Task: estimate the r2SCAN result for the (101) surface plane of yttrium ruthenium boride (YRuB2) (space group Pnma) (terminated by YRu over Y).
Answer: work function Φ 2.43 eV

Task: estimate the r2SCAN result for a random substitutional alloy of ZnxPb1−xS (x = 0.933) (space group F-43m) (remark: The cell didn't keep the structure that is given, since its atoms moved up to 1.1 Å from their sites, so its values are those of a distorted form).
Answer: mixing energy per atom (ΔE_mix) 27.8 meV atom⁻¹, solid-solution interaction parameter W 0.893 eV per shared site, density ρ 4.37 g/cm³ and deviation from Vegard's law, (V − V_Vegard)/V_Vegard -0.8 %